Calculated properties

Crystal	System	Theory	Remark	Result
clean RuAl(110) surface	surface Ru atom (bonded to 6 Al and 4 Ru, and to N of the adsorbate; 0.2 Å above the adsorbate-free surface's top heavy atom) beside intact adsorbed NF3, θ = 1.00 nm⁻²	PBEsol ΔSCF on r2SCAN+rVV10 geometries	its lab check passed, but had no case like this; its calibration, in a metal, may not carry over; at best metastable, as a reacted form is lower	Ru 3d5/2 core-electron binding energy (CEBE) from E<sub>F</sub> on a scale anchored to one measured line 279.02 eV
gas-phase dissociation AlMe(SiH3) → AlMe + SiH3	-	CCSD(T)//ωB97X-D3(BJ)	not checked against measurements	bond dissociation energy (BDE) at 0 K 1.40 eV
CH adsorbed on the Al-terminated Al<sub>3</sub>Ta(110) surface	-	optB88-vdW//rev-vdW-DF2	the same calculation in rev-vdW-DF2 missed its lab check	formation energy relative to CH<sub>4</sub>(g) and H<sub>2</sub>(g) 1.36 eV
gaseous SiMe2	name: dimethylsilicon	ωB97M-V without VV10//ωB97X-D3(BJ)	-	permanent dipole moment 1.18 D
initially clean monoclinic ZrO<sub>2</sub>(-111) with 5.3 × 10¹⁴ O atoms per cm² replaced, each by 2 F atoms	surface area of 1.33 nm² per cell	r2SCAN+rVV10	from a provisional projection	back-bond strength as mean ICOHP before modification, Zr–O bonds that stay intact at surface Zr bonding to 2 added F -4.10 eV; mean ICOHP of the intact Zr–O back bonds after modification, for surface Zr bonded to 2 added F -4.12 eV
gas-phase reaction AsCl3 → AsCl2 + Cl	-	CCSD(T)//PBE0-D3(BJ)	-	bond dissociation enthalpy (BDE) at 298 K 297.3 kJ mol⁻¹
surface reaction SiCl2CH2CHCH2* → SiClCH2CHCH2* + Cl* on the Ni-terminated δ-Ni2Si(100) surface (axes b < a < c)	-	RPBE//rev-vdW-DF2	-	activation barrier relative to the adsorbed reactant 0.32 eV
wurtzite-type AlN with indium substituted on 8.33% of the cation sites	(0001) film, biaxial strain ε = -2%, one quasi-random cation arrangement in an Al<sub>44</sub>In<sub>4</sub>N<sub>48</sub> cell	PBEsol	not checked against measurements	static dielectric tensor component ε<sub>11</sub> = ε<sub>22</sub> at constant strain (3 ∥ c) 8.28; static dielectric tensor component ε<sub>33</sub> at fixed strain 9.72